At the HSE06 level, Ta_i diffusion in Al2O3 (C2/m, monoclinic) (θ-phase, +2 charge state, unpaired electrons: 1) shows an energy barrier for migration along [0 0 1] of 1.85 eV. According to r2SCAN, H_i diffusion in BAs (F-43m, cubic) (zinc-blende, -1 charge state) has a migration barrier for 3D percolation of 1.00 eV. According to r2SCAN, Ge_i diffusion in AlN (+4 charge state) (remark: In r2SCAN a form with the displaced host atom further from the guest, or the host further rearranged, lies up to 0.5 eV below the lowest compact form; this method missed its lab check) has a barrier height for (0 0 1) in-plane migration of 2.42 eV. According to HSE06 on a learned potential's paths, migration of the S vacancy in ScBiS3 (R3c, rhombohedral) (ion charge: -2, path: the easiest) has a migration energy of 0.52 eV. According to RPA+ on HSE06's orbitals, Zn migration by the interstitial mechanism in La2O3 (hexagonal, charge 0) (remark: this method missed its lab check) has a barrier height for (0 0 1) in-plane migration of 0.99 eV. At the r2SCAN on a learned potential's paths level, O_i diffusion in cubic perovskite NbBaO3 (path: the easiest) shows a migration energy of 0.60 eV. According to HSE06, O_i diffusion in ordered In0.5Ga0.5As (P-4m2, tetragonal) (ordered zinc-blende, neutral) has a migration energy for two-dimensional diffusion in the (0 0 1) plane of 1.66 eV. According to RPA+ on r2SCAN's orbitals, Mg migration by the interstitial mechanism in GaP (zinc-blende, charge +2) has a migration energy Em for 3D transport of 1.05 eV. At the CCSD(T) embedded in RPA+ level, Ni migration by the interstitial mechanism in Cu2O (cuprite, charge +1, unpaired electrons: 1) (remark: The program warned of embedding_open_shell_cut; this method missed its lab check) shows a migration energy Em for 3D transport of 0.35 eV. At the RPA+ on r2SCAN's orbitals level, Pd migration by the interstitial mechanism in Si (diamond-cubic, charge 0) shows a migration energy Em for 3D transport of 0.13 eV. At the r2SCAN level, Cu migration by the vacancy mechanism in Rh (Fm-3m) (fcc, on Rh's site, paired with a vacancy of Rh) shows a migration barrier for 3D percolation of 1.61 eV, a highest transition state energy for dopant hopping of 0.90 eV, an activation energy for diffusion of 3.43 eV, a monovacancy formation energy of 1.81 eV and a binding energy of the solute-vacancy pair (positive when bound) of -0.01 eV. At the RPA+ on HSE06's orbitals level, H migration by the interstitial mechanism in SnO (tetragonal, charge +1) (remark: this method missed its lab check) shows a barrier height for (0 0 1) in-plane migration of 0.50 eV. At the HSE06 level, Ar_i diffusion in HfO2 (P21/c, monoclinic) (monoclinic, neutral) shows a migration energy for two-dimensional diffusion in the (1 0 0) plane of 2.53 eV. At the r2SCAN level, Cr migration by the interstitial mechanism in BeO (P63mc) (wurtzite, charge +3, unpaired electrons: 3) shows a migration energy for two-dimensional diffusion in the (0 0 1) plane of 2.02 eV and an upper-bound estimate of the three-dimensional migration energy barrier of 2.45 eV. According to RPA+ on r2SCAN's orbitals, interstitial vanadium diffusion in ordered Si0.5Ge0.5 (ordered zinc-blende, +2 charge state, unpaired electrons: 3) has a migration energy Em for 3D transport of 1.48 eV. According to HSE06 on a learned potential's paths, migration of the Ba vacancy in PtBa4O6 (R-3c, rhombohedral) (ion charge: 2, path: the easiest) has a migration energy of 1.19 eV.